Compound  Symmetry  Case  Functional  Remark  Lowest zone-center optical phonon frequency (negative if imaginary) [cm⁻¹]
ZnSc2GeN4  No. 82  cell parameters taken from ZnSc2SnN4  PET-MAD-S 1.6 (machine-learned potential)  -  165.9
Cd2HgS2Te  No. 44  (010) in-plane biaxial strain of +3%, no out-of-plane cell relaxation  Stillinger-Weber (force field)  -  67.35
BaMgO2  No. 129  -  MACE-MPA-0+D3(BJ) (machine-learned potential)  -  79.32
Ba2TlVO6  Fm-3m  -  r2SCAN meta-GGA  doubtful: two programs disagree under PBEsol  27.84